DFT results

At the MS2 level, CoRu2MgC (P4/mmm) shows a calculated energy gap of 0.00 eV.